Computed values

With one-shot HSE06 on r²SCAN+rVV10 orbitals and geometries, we obtain for a freestanding (001)-oriented Hf0.5Zr0.5O2 thin film 3 cation layers thick, cut from the ferroelectric orthorhombic Pca2_1 phase (polar axis c, Hf and Zr in alternate planes, bare) (remark: not checked against measurements) an energy of the crystal that it was cut from relative to the bulk monoclinic (P21/c) phase of 66.7 meV per cation.

Calculations on a freestanding (010)-oriented HfO2 thin film 4 cation layers thick, cut from the ferroelectric orthorhombic Pca2_1 phase (polar axis c, with 2 × (O replaced by 2 F) on each face per 26 Å² cell) with one-shot HSE06 on r²SCAN+rVV10 orbitals and geometries (remark: not checked against measurements) yield an energy of the crystal that it was cut from relative to the bulk monoclinic (P21/c) phase of 71.9 meV per cation.

With PBEsol on r²SCAN+rVV10 geometries, we obtain for a free-standing (101) film of 8 cation layers cut from polar orthorhombic (Pca21) ZrO2 (polar axis c, 1×2 cell, with 1 × (OH⁻ added on the positive face and H⁺ added on the negative face) per 74 Å² cell) (remark: not checked against measurements) an energy of the crystal that it was cut from relative to the bulk monoclinic (P21/c) phase of 52.3 meV per cation.